According to r2SCAN, an O atom (bonded to 2 In and 2 Zn; 2.65 Å from the defect) at interstitial H (charge -1; as H on metal; nearest metals In at 1.8 Å, Zn at 2.0 Å, Zn at 2.4 Å, Zn at 2.5 Å and In at 3.2 Å) in amorphous InGaZnO4 of low density (5.24 g/cm³) (remark: not checked against measurements; a learned potential made the glass; usually not the lowest form at this charge; without the cell's charged background, about 0.2 eV higher per unit of positive charge; with the core hole its sign may differ) has an initial-state contribution to the O 1s binding energy shift from the average over O atoms in the defect-free film of -0.02 eV and an O 1s binding energy shift without final-state effects, relative to the same atom in the absence of the defect of -0.36 eV.